## diamond cubic Si, Bi(Si)-Se(Si) pair, charge 0, spin 1/2, about C3v symmetry, nucleus: Si with 4 Si at 2.34 to 2.36 Å, 5.79 Å from the atom with the most spin, mean of 3 alike
r²SCAN on HSE06 geometries results
remark: probably depends on the cell's size
net spin within the atom's Voronoi cell: 0.006 electrons

## 4H-SiC in P63mc, Be on Si's site, 4H polytype, charge -1, spin 1/2, on the hexagonal site of Si, about Cs symmetry, nucleus: Si with 4 C at 1.85 to 1.90 Å, 1.85 Å from the atom with the most spin, mean of 2 alike
r²SCAN on HSE06 geometries results
net spin within the atom's Voronoi cell: 0.003 electrons

## monoclinic HfO2 in P2_1/c, F(O)-Nb(Hf) pair, charge +1, spin 1/2, on the O site with 3 Hf at a mean 2.08 Å, about C1 symmetry, nucleus: Hf with 7 O at 2.04 to 2.28 Å, 3.47 Å from the atom with the most spin
DD-PBE0 on HSE06 geometries results
net spin within the atom's Voronoi cell: 0.003 electrons

## beta-Si3N4 in P63/m, Hf on Si's site next to P on Si's site, charge 0, spin 1/2, about C1 symmetry, nucleus: Hf with 5 N at 1.99 to 2.71 Å, part of the defect and with the most spin
PBEsol on HSE06 geometries results
remark: this charge is never the stable one
net spin within the atom's Voronoi cell: 0.338 electrons